Simulation summary

r2SCAN run on CaTlInPbI6 [No. 146] (remark: doubtful) finished: effective mass of electrons = 0.87 m₀